## CuP2O6 in C2/c
r²SCAN results
C11: 56.6 GPa
C12: 8.5 GPa
C13: 37.0 GPa
C22: 74.9 GPa
C23: 14.5 GPa
C33: 66.0 GPa

## Sc3Ni4P4 in Immm
r²SCAN results
C44: 105 GPa
C55: 97.6 GPa
C66: 113 GPa

## Rh3PdGe4 in Pm
r²SCAN results
C11: 316 GPa
C12: 119 GPa
C13: 123 GPa
C22: 194 GPa
C23: 136 GPa
C33: 252 GPa

## Ba2Cu(OH)6 in P21/c
r²SCAN results
C44: 38.6 GPa
C55: 25.1 GPa
C66: 23.1 GPa
C15: -8.3 GPa
C25: -5.5 GPa
C35: 2.3 GPa